Simulation summary

PBEsol run on monoclinic intermetallic Au₆Ag₂Zn₃ in C2/m, (001) surface, 10.3 Å thick (remark: doubtful: this method may have relaxed the cell to another structure than the given one) finished: density of states within about 0.2 eV of the Fermi level = 0.265 states/eV per atom
HSE06 run on intermetallic Sc₃Zr, (0001)-oriented film, approximately 8 Å thick, with Lu on the outermost Sc sites finished: density of states within about 0.2 eV of the Fermi level = 1.014 states/eV per atom
optB88-vdW run on orthorhombic intermetallic Co₃Ni in Pmmn, (001) surface, 12.8 Å thick finished: density of states within about 0.2 eV of the Fermi level = 0.878 states/eV per atom, spin polarisation near the Fermi level = -62.85 %, largest spin moment on one atom = 1.782 μB
r²SCAN run on rhombohedral intermetallic CaCu₂Al in R3m, (11-20) surface, 10.4 Å thick finished: density of states within about 0.2 eV of the Fermi level = 0.510 states/eV per atom
r²SCAN+rVV10 run on hexagonal intermetallic Mg₆ZnIn₂ in P-62m finished: density of states within about 0.2 eV of the Fermi level = 0.413 states/eV per atom
PBEsol run on trigonal Ca₂Ni₃CuSi₂ (calcium nickel copper silicide) in P3m1 finished: density of states within about 0.2 eV of the Fermi level = 0.508 states/eV per atom, shear modulus (Hill average) = 44.40 GPa, Young's modulus (Hill average) = 113.3 GPa, elastic constant C11 = 215.6 GPa, elastic constant C12 = 77.97 GPa, elastic constant C13 = 27.39 GPa
PBEsol run on tetragonal intermetallic Ti₈Nb in I4/mmm, (110) surface, 18.4 Å thick finished: density of states within about 0.2 eV of the Fermi level = 1.778 states/eV per atom
LDA run on cubic Ta₄SiSe₈ in F-43m, (001) surface, 5.2 Å thick finished: density of states within about 0.2 eV of the Fermi level = 0.616 states/eV per atom
r²SCAN+SOC run on orthorhombic Sc₂Pt₄AlSi (scandium platinum aluminum silicide) in Amm2, (010) surface, 8.8 Å thick finished: density of states within about 0.2 eV of the Fermi level = 0.404 states/eV per atom
PBEsol run on rhombohedral GeSb₂Te₄ (GST-124) in R-3m, (10-11) surface, 11.0 Å thick finished: density of states within about 0.2 eV of the Fermi level = 0.260 states/eV per atom
PBEsol run on orthorhombic Sn₃Si₆C in Imm2, (100) surface, 7.8 Å thick finished: density of states within about 0.2 eV of the Fermi level = 0.223 states/eV per atom
r²SCAN run on tetragonal intermetallic HfTiCu in P4/nmm, (001) surface, 10.6 Å thick finished: density of states within about 0.2 eV of the Fermi level = 1.260 states/eV per atom
TM run on PdAg4Sn in C2/m finished: density of states within about 0.2 eV of the Fermi level = 0.324 states/eV per atom
HSE12s run on orthorhombic intermetallic ZrPdSn in Pnma, (001) surface, 11.8 Å thick finished: density of states within about 0.2 eV of the Fermi level = 0.615 states/eV per atom
HISS run on Pd2Te2SeS in P3m1, sheet, 2 layers finished: density of states within about 0.2 eV of the Fermi level = 0.321 states/eV per atom
PBEsol run on monoclinic intermetallic W₄Ni₃ in Cm, (010) surface, 5.3 Å thick (remark: doubtful: the cells may differ in a second way, such as a distortion that only some of them made, so their differences needn't come from the stated change) finished: density of states within about 0.2 eV of the Fermi level = 1.006 states/eV per atom
WC run on orthorhombic intermetallic AgCuNiSn in Ama2, (010) surface, 4.5 Å thick finished: density of states within about 0.2 eV of the Fermi level = 0.503 states/eV per atom
LDA run on C40 tantalum disilicide in P6₄22, (11-20) surface, 10.3 Å thick finished: density of states within about 0.2 eV of the Fermi level = 0.476 states/eV per atom
HSE06 run on hexagonal intermetallic Ti₃Ir₂In₃ in P-62m, (10-10) surface, 12.6 Å thick finished: density of states within about 0.2 eV of the Fermi level = 0.403 states/eV per atom
MS-B86bl run on monoclinic Zr₃TaSe₇Te in Cm, 2D sheet, 1L finished: density of states within about 0.2 eV of the Fermi level = 0.347 states/eV per atom
r²SCAN+SOC run on NbPtGe in Pnma, (001) surface, 7.5 Å film finished: density of states within about 0.2 eV of the Fermi level = 0.652 states/eV per atom
HSE06 run on TiVInC in P63mc, (11-20) surface, 7.6 Å film finished: density of states within about 0.2 eV of the Fermi level = 0.392 states/eV per atom
PBEsol run on MnCoSn4 in I422, (100) surface, 9.6 Å film finished: density of states within about 0.2 eV of the Fermi level = 0.712 states/eV per atom, spin polarisation near the Fermi level = -14.10 %, largest spin moment on one atom = 3.115 μB
HSE06 run on monoclinic intermetallic Mg₃ZnAl in C2/m, (100) surface, 10.4 Å thick finished: density of states within about 0.2 eV of the Fermi level = 0.270 states/eV per atom